Computed values

Crystal	Space group	System	Method	Change in cell volume [%]
3R-MoS₂	R3m, no. 160	under 0.5 GPa pressure	PBE+D3(BJ)	-0.999
Ba₂LaRuO₆	R-3, no. 148	under 2.5 GPa pressure	PBE	-1.962
chalcopyrite CuGaSe2	I-42d	at 6 GPa	PBEsol	-6.887
SiC	R3m, no. 160	under 9 GPa pressure	PBEsol	-4.921
ScZrRu3Ni3	P-4m2	at 2.5 GPa	PBEsol	-1.187
SbNbP₂Cl₂	P-6m2, no. 187	under 2 GPa pressure	PBE+D3(BJ)	-5.346
Sr₂TiPbO₆	P4/mmm, no. 123	under 7.5 GPa pressure	PBEsol	-4.289
NbWAl₆	P4/mmm, no. 123	under 8 GPa pressure	r2SCAN	-4.824
Li₂RhScO₄	P-3m1, no. 164	under 2.5 GPa pressure	PBEsol	-1.826
D019 V₃Sn	P6₃/mmc, no. 194	under 8 GPa pressure	r2SCAN	-4.629
GeSi₆C₇	R3m, no. 160	under 6 GPa pressure	rev-vdW-DF2	-4.954
CdIn2Se4	I-42m	at 3 GPa	PBE	-8.742
CuPt	P4/mmm, no. 123	under 3 GPa pressure	PBE	-1.515
ordered HfS₁.₅Se₀.₅	P3m1, no. 156	under 4 GPa pressure	PBE+D3(BJ)	-7.880
GeZnSSe	P-6m2, no. 187	under 3 GPa pressure	rev-vdW-DF2	-9.685
VNb3N4	R-3m	at 15 GPa	PBEsol	-4.054
LaTiO₂S	P4/mmm, no. 123	under 4 GPa pressure	PBE	-2.885
ZrPd₄AuZn₂	R-3m, no. 166	under 5 GPa pressure	PBE	-3.276
AlB2-type TaB2	P6/mmm	at 2 GPa	PBE	-0.654
Rb₄CuPBr₃	P-6m2, no. 187	under 2 GPa pressure	PBE	-12.16
SrSnS3	R3m	at 3 GPa	rev-vdW-DF2	-4.902
CdSnO₂	P4mm, no. 99	under 2 GPa pressure	r²SCAN+D3(BJ)	-4.911
ReSeO₆	P6/mmm, no. 191	under 3 GPa pressure	LDA	-2.281
Pb₂TiSnO₆	P4/mmm, no. 123	under 4 GPa pressure	PBEsol	-2.139
Cd5Se2Te3	I-4m2	at 1 GPa	PBE	-2.394
TaCrAlC	P-3m1, no. 164	under 20 GPa pressure	r2SCAN	-7.867
BaTi₂HfO₆	R32, no. 155	under 9 GPa pressure	PBEsol	-5.085
PbReS₂Se₂	P3m1, no. 156	under 3 GPa pressure	rev-vdW-DF2	-7.379
Pb₂ZrSnO₆	I4/m, no. 87	under 4 GPa pressure	PBEsol	-2.302
IrAgGa₆	P-6m2, no. 187	under 6 GPa pressure	PBEsol	-5.577
YAl2Si2	P-3m1	at 4 GPa	PBEsol	-4.279
AlB₃N₃As	P3m1, no. 156	under 2 GPa pressure	r²SCAN+D3(BJ)	-3.701